Simulation summary

amorphous SiO2 with 4.1×10¹⁴ OH/cm², reaction O-H* + MoO2Cl2 → O-MoO2Cl* + HCl at a full inhibitor layer of 1,3-diisopropylimidazol-2-ylidene (bound by IiPr + H* → C9H17N2*; 0.7 per nm²), 1.45 nm² cell by HSE06-D3(BJ)//r2SCAN+rVV10 (remark: not checked against measurements; one patch of a glass that a learned potential made; the slab has a lower form) => reaction energy (from the separated reactants to the separated products) -0.90 eV
a stack of MoS2, WS2 and MoS2 (bottom to top) in AbA CaC AcA stacking, sites lettered from the bottom, anions in capitals, strained to a common lattice by optB86b-vdW (remark: not checked against measurements) => lattice constant 3.164 Å, interlayer binding energy (per interface) 25.15 meV/Å², electrostatic potential step (vacuum above minus below) 58.7 mV, out-of-plane 2D polarization (positive upward) 0.520 pC/m
gas-phase reaction SiH2F2 → SiF2 + H2 by ωB97M-V//PBE0-D3(BJ) (remark: not checked against measurements) => reaction enthalpy at 298 K 130.2 kJ/mol
CO2 adsorbed on Mo(110) by rev-vdW-DF2 (remark: this method missed its lab check on binding energies) => harmonic free energy of adsorption at 10 Pa (200 °C) -0.37 eV, harmonic free energy of adsorption at 10 Pa (300 °C) -0.12 eV, harmonic free energy of adsorption at 10 Pa (400 °C) 0.13 eV
isolated system of one neutral niobium atom and one neutral hafnium atom, lowest electronic state found, head-on collision, by centre-of-mass energy by scalar-relativistic MP2 (remark: not checked against measurements; lacks spin-orbit coupling, which matters here; far from CCSD(T), as second order isn't enough) => distance of closest approach (at 10 eV) 1.532 Å, distance of closest approach (at 30 eV) 1.373 Å
one added water molecule (whole or as two hydroxyls) in amorphous InGaZnO4 of low density (5.53 g/cm³), mean over sites beside voids, Fermi level at the conduction band minimum, against water vapour by HSE06 (relaxed in HSE06) (remark: a learned potential made the glass; not checked against measurements, and a related check on crystals missed; without dispersion) => formation energy (charge 0, as two hydroxyls) -1.07 eV, formation energy (charge 0, as a whole molecule) -0.70 eV
the gas-phase dissociative ionization e⁻ + WO2Br → WOBr⁺ + O + 2 e⁻ by CCSD(T)//ωB97X-D3(BJ) (remark: not checked against measurements; some of this molecule's thresholds have a large triples correction) => thermochemical threshold energy at 0 K 15.51 eV
amorphous oxide of In and Zn in the atomic ratio 1:1, O atom (neighbours In at 2.10 Å (which has 6 O), In at 2.12 Å (4 O), In at 2.18 Å (6 O); 3.3 Å from the defect) at an O vacancy (charge +1; the missing O was bonded to 2 In and 2 Zn; nearest metals Zn at 1.9 Å, In at 2.0 Å, In at 2.1 Å, Zn at 2.3 Å and Zn at 3.1 Å) by r²SCAN (remark: not checked against measurements; a learned potential made the glass; it may ionize in a larger cell; this form is never the stable one in HSE06) => isotropic ¹⁷O hyperfine coupling -33.5 MHz, principal ¹⁷O hyperfine value (smallest in size) -24.1 MHz, principal ¹⁷O hyperfine value (middle in size) -24.4 MHz, principal ¹⁷O hyperfine value (largest in size) -52.0 MHz
(Li, Zr)-codoped w-GaN with Li on 4.17% and Zr on 8.33% of cation sites, stress-free, one quasi-random Ga42Zr4Li2N48 cell, lowest unconstrained path found for polarization reversal in 48 formula units by HSE06 on r2SCAN+rVV10 geometries => calculated band gap (at the transition state) 2.77 eV
beta-silicon nitride, (H_i–C_Si) defect complex, charge +1, atom: N with 1 C at 1.37 Å and 2 Si at 1.82 Å, 1.4 Å from the defect by r²SCAN => Bader charge of N (ground state) -1.85 e, change in the Bader charge of N (from the perfect crystal) 0.46 e
isolated system of one neutral potassium atom and one neutral yttrium atom, lowest electronic state found by scalar-relativistic r2SCAN => highest occupied orbital energy (2 Å apart) -2.60 eV, highest occupied orbital energy (2.2 Å apart) -2.78 eV, highest occupied orbital energy (2.4 Å apart) -2.84 eV, highest occupied orbital energy (2.6 Å apart) -2.77 eV, highest occupied orbital energy (2.8 Å apart) -2.64 eV, highest occupied orbital energy (3 Å apart) -2.50 eV
the intermediate in the aqueous cleavage of the Si-O bond of Si(OH)2F-OSi(OH)3 (a cluster model of SiO2) by OH⁻, 1 further explicit water, etchant at 1 mol/L, associative path; at this point: adduct by B3LYP-D4/C-PCM => Si-O distance (bond to the leaving group) 1.741 Å
interstitial H near the interface of nitrided SiO2 on 4H-SiC(11-20), 6.8 Å into the 4H-SiC from interface 2, bonded to 1 C at charge +1, bonded to 4 Si at charge -1 by HSE (remark: one site in one model) => net spin moment (charge state -1) 0.00 μB, length of the H atom's shortest bond, to Si (charge state -1) 1.779 Å, intrinsic atomic orbital (IAO) charge of the H atom (charge state -1) -0.31 e
AlMe3 adsorbed on fluorinated anatase TiO2(101), with 5.2 terminal F and 5.2 bridging F per nm², coverage 0.86 per nm², reacted: split into AlCH3 (on F) and C2H6 (unbound), 2 Al-C bonds opened and 1 C-C bond formed by RPBE-D3//r2SCAN+rVV10 (remark: not checked against measurements; electrons probably enter the slab's conduction band, so it's sensitive to the cell and method; counts from the monomer, though the vapour can be largely dimers; other products may be lower) => reactive adsorption energy from the gas (negative if exothermic) -3.69 eV
O-covered RuAl(110) at a coverage of 23.9 O atoms/nm², starting from the clean surface, 1.00 nm² cell by RPBE//r2SCAN+rVV10 (remark: a rebuilt layer, which a real surface needn't reach; r2SCAN+rVV10 missed its lab check on level shifts; r2SCAN+rVV10's magnetism here may be an artefact) => work function 4.27 eV, change in work function from the unmodified surface -0.31 eV
abstraction reaction SiH2(CH3)2 + OH → SiH2(CH2)(CH3) + H2O in the gas phase by ωB97M-V//ωB97X-D3(BJ) => Eckart tunneling factor at the highest transition state (100 °C) 1.4, Eckart tunneling factor at the highest transition state (200 °C) 1.2, Eckart tunneling factor at the highest transition state (300 °C) 1.2, Eckart tunneling factor at the highest transition state (400 °C) 1.1